Simulation summary

We ran EAM (force field) on Co11Pd3 [P3m1] and found that its bulk modulus B0 is 179 GPa.
When TaW5 [Cmmm] is calculated with DFT-PBE, the bulk modulus B0 is 286 GPa.
When TiMg4N4 [P-43m] is calculated with DFT-PBE, the bulk modulus B0 is 127 GPa.
When Al2GaAs3 [I-4m2] is calculated with GFN1-xTB (tight binding), the bulk modulus B0 is 63 GPa.
We ran PET-OMat-S (machine-learned potential) on Al2Mn [Fm-3m] and found that its bulk modulus B0 is 87 GPa.
We ran MEAM (force field) on Ni3Cu4 [C2/m] and found that its bulk modulus B0 is 162 GPa.
We ran DFT-PBEsol on In4Sb3P [P-43m] and found that its bulk modulus B0 is 47 GPa.
When CrPtO2 [C2/m] is calculated with SevenNet-l3i5 (machine-learned potential) (remark: doubtful), the bulk modulus B0 is 158 GPa.